Computed values

the Σ41 (910)[001] symmetric tilt grain boundary in fcc Cu was studied in r²SCAN (remark: may depend on the cell's size), where its maximum interstitial hole radius (hole center to nearest nucleus) equals 2.04 Å.

the Σ77 (645)[11-2] symmetric tilt grain boundary in fcc Rh was studied in r²SCAN, where its maximum interstitial hole radius (hole center to nearest nucleus) equals 2.21 Å.

Within r²SCAN, the Σ55 (9-52)[11-2] symmetric tilt grain boundary in bcc Ta (remark: may depend on the cell's size) is found to have a maximum interstitial hole radius (hole center to nearest nucleus) of 2.13 Å.

the Σ17 (223)[1-10] symmetric tilt grain boundary in bcc W was studied in r²SCAN, where its maximum interstitial hole radius (hole center to nearest nucleus) equals 2.13 Å.

the Σ57(774)[1-10] STGB in bcc Mo was studied in r²SCAN, where its maximum interstitial hole radius (hole center to nearest nucleus) equals 2.14 Å.

Within r²SCAN, the Σ15 (5-12)[11-2] symmetric tilt grain boundary in bcc Nb is found to have a maximum interstitial hole radius (hole center to nearest nucleus) of 2.12 Å.

Within r²SCAN, the asymmetric 37° (-1 -1 2 1)/(-1 1 0 0) grain boundary in hcp Ru is found to have a distance from the center of the largest interstitial hole to the nearest nucleus of 2.14 Å.

Within r²SCAN, the asymmetric 43.1° grain boundary (3 -15 5)/(13 -9 3) (Σ37) in fcc Ir is found to have a distance from the center of the largest interstitial hole to the nearest nucleus of 2.26 Å.

Within r²SCAN, the Σ13 (111) twist grain boundary in diamond-cubic Si is found to have a maximum interstitial hole radius (hole center to nearest nucleus) of 2.54 Å.